Simulation summary

Crystal & Case & Method & Result \\
\hline
an isolated pair of neutral H and Sc atoms & lowest electronic state found, positive if the Sc end is positive & scalar-relativistic r2SCAN & dipole moment (1.2 Å apart) 0.99 D; dipole moment (1.3 Å apart) 0.98 D; dipole moment (1.4 Å apart) 1.81 D \\
gaseous BiMe2(NH2) & - & PBE0-D3(BJ) & dipole moment 1.40 D; HOMO energy -6.76 eV; calculated HOMO-LUMO gap 6.30 eV; zero-point energy 253.4 kJ/mol; standard entropy at 298 K 381 J/(mol K); harmonic wavenumber of the strongest infrared band 506 cm-1 \\
gaseous SeCl(hmds) & hmds: bis(trimethylsilyl)amido & PBE0-D3(BJ) & dipole moment 2.58 D; HOMO energy -6.30 eV; calculated HOMO-LUMO gap 4.53 eV; zero-point energy 605.2 kJ/mol; standard entropy at 298 K 585 J/(mol K); harmonic wavenumber of the strongest infrared band 887 cm-1 \\
gaseous Zn2Cl4, the dimer of ZnCl2 & from the crystal with space group P21/c, 12 formula units per primitive cell & rev-vdW-DF2 & dipole moment 0.00 D; lowest harmonic wavenumber 25 cm-1 \\
an isolated pair of neutral Ar and La atoms & lowest electronic state found, positive if the La end is positive & scalar-relativistic r2SCAN & dipole moment (3.25 Å apart) -1.29 D; dipole moment (3.5 Å apart) -1.03 D \\
gaseous GeCl2(thf) & thf: tetrahydrofuran & PBE0-D3(BJ) & dipole moment 5.56 D; HOMO energy -7.19 eV; calculated HOMO-LUMO gap 6.30 eV; zero-point energy 319.4 kJ/mol; standard entropy at 298 K 427 J/(mol K); harmonic wavenumber of the strongest infrared band 336 cm-1 \\
gaseous SnH2Cl & name: chlorodihydridotin & ωB97M-V without VV10//ωB97X-D3(BJ) & dipole moment 2.45 D \\
gaseous SiCpCl3 & name: trichloro(cyclopentadienyl)silane & ωB97M-V without VV10//ωB97X-D3(BJ) & dipole moment 1.73 D \\